Simulation summary

- hafnium cobalt palladium silicide (Hf3Co2Pd2Si5) (space group Pmm2, No. 25): MACE-MPA-0 (machine-learned potential) GH 53.07 GPa, VRH Young's modulus 143.3 GPa, ν (Hill average) 0.350, longitudinal acoustic velocity (polycrystalline average) 5.234 km s⁻¹, transverse acoustic velocity vT in polycrystalline form 2.515 km s⁻¹, θD from elastic constants 330.0 K
- RbAuCl4 (rubidium tetrachloroaurate) (space group P21/c, No. 14): PET-OMAD-S+D3(BJ) (machine-learned potential) GH 5.53 GPa, VRH Young's modulus 14.71 GPa, ν (Hill average) 0.329, longitudinal acoustic velocity (polycrystalline average) 2.235 km s⁻¹, transverse acoustic velocity vT in polycrystalline form 1.127 km s⁻¹, θD from elastic constants 125.5 K
- TiCo2Ni intermetallic (space group I-4m2, No. 119): SevenNet-l3i5 (machine-learned potential) GH 52.56 GPa, VRH Young's modulus 143.6 GPa, elastic stiffness coefficient c11 234.8 GPa, elastic stiffness coefficient c12 152.4 GPa, elastic stiffness coefficient c13 164.4 GPa, elastic stiffness coefficient c33 187.9 GPa
- CaB2Se4 (space group Cccm, No. 66): r2SCAN GH 28.79 GPa, VRH Young's modulus 71.14 GPa, ν (Hill average) 0.235, longitudinal acoustic velocity (polycrystalline average) 4.432 km s⁻¹, transverse acoustic velocity vT in polycrystalline form 2.607 km s⁻¹
- HgBe4SSe4 (space group R3m): PET-MAD-S 1.6 (machine-learned potential) GH 42.02 GPa, VRH Young's modulus 104.8 GPa, elastic stiffness coefficient c11 120.5 GPa, elastic stiffness coefficient c12 35.71 GPa, elastic stiffness coefficient c13 37.40 GPa, elastic stiffness coefficient c33 167.2 GPa
- V2NbCo3 intermetallic (space group P4/mmm, No. 123): SevenNet-0 (machine-learned potential) (remark: doubtful: it relaxed to a cell whose proportions differ from the given one's by over 8%) GH 25.84 GPa, VRH Young's modulus 73.70 GPa, elastic stiffness coefficient c11 169.0 GPa, elastic stiffness coefficient c12 158.5 GPa, elastic stiffness coefficient c13 166.6 GPa, elastic stiffness coefficient c33 206.0 GPa
- KRb5Au2Br4 (space group C2/m): r2SCAN GH 6.66 GPa, VRH Young's modulus 17.13 GPa, ν (Hill average) 0.286, longitudinal acoustic velocity (polycrystalline average) 2.358 km s⁻¹, transverse acoustic velocity vT in polycrystalline form 1.292 km s⁻¹
- ordered Ba2.5Sr0.5LaZn4 (space group I4/mmm, No. 139): PET-MAD-S 1.6 (machine-learned potential) GH 16.41 GPa, VRH Young's modulus 41.46 GPa, elastic stiffness coefficient c11 53.10 GPa, elastic stiffness coefficient c12 15.24 GPa, elastic stiffness coefficient c13 19.44 GPa, elastic stiffness coefficient c33 48.22 GPa
- Fe3In2Si4 (space group Cmcm): PET-OMat-S (machine-learned potential) GH 61.30 GPa, VRH Young's modulus 158.9 GPa, ν (Hill average) 0.296, longitudinal acoustic velocity (polycrystalline average) 5.655 km s⁻¹, transverse acoustic velocity vT in polycrystalline form 3.042 km s⁻¹, θD from elastic constants 417.6 K
- 3R-silver aluminate: SevenNet-0 (machine-learned potential) GH 51.25 GPa, VRH Young's modulus 137.8 GPa, elastic stiffness coefficient c11 263.6 GPa, elastic stiffness coefficient c12 83.08 GPa, elastic stiffness coefficient c13 63.25 GPa, elastic stiffness coefficient c33 400.0 GPa
- Ge3SeTe2 (space group I4/mmm, No. 139): SevenNet-0 (machine-learned potential) GH 30.73 GPa, VRH Young's modulus 78.04 GPa, elastic stiffness coefficient c11 105.3 GPa, elastic stiffness coefficient c12 64.17 GPa, elastic stiffness coefficient c13 4.28 GPa, elastic stiffness coefficient c33 152.5 GPa
- CoNi3 (space group I4/mmm): SevenNet-l3i5 (machine-learned potential) GH 102.7 GPa, VRH Young's modulus 269.1 GPa, elastic stiffness coefficient c11 314.5 GPa, elastic stiffness coefficient c12 196.5 GPa, elastic stiffness coefficient c13 193.5 GPa, elastic stiffness coefficient c33 320.3 GPa
- MoIr3Co2 (space group C2/m): MACE-MPA-0 (machine-learned potential) GH 135.2 GPa, VRH Young's modulus 347.1 GPa, ν (Hill average) 0.284, longitudinal acoustic velocity (polycrystalline average) 5.265 km s⁻¹, transverse acoustic velocity vT in polycrystalline form 2.893 km s⁻¹, θD from elastic constants 402.8 K
- lithium silver carbide (LiAgC2) (space group P-6m2, No. 187): PBEsol+D3(BJ) GH 20.55 GPa, VRH Young's modulus 54.31 GPa, elastic stiffness coefficient c11 39.08 GPa, elastic stiffness coefficient c12 28.17 GPa, elastic stiffness coefficient c13 1.60 GPa
- ordered Cd0.6Hg0.4Se (space group Imm2, No. 44): PBEsol GH 14.91 GPa, VRH Young's modulus 40.83 GPa, ν (Hill average) 0.369, longitudinal acoustic velocity (polycrystalline average) 3.301 km s⁻¹, transverse acoustic velocity vT in polycrystalline form 1.504 km s⁻¹, θD from elastic constants 165.2 K
- Mn2Co2PdPt5Ni6 (space group Fmm2, No. 42): PET-OMat-S (machine-learned potential) GH 86.66 GPa, VRH Young's modulus 223.8 GPa, ν (Hill average) 0.291, longitudinal acoustic velocity (polycrystalline average) 4.722 km s⁻¹, transverse acoustic velocity vT in polycrystalline form 2.563 km s⁻¹, θD from elastic constants 361.4 K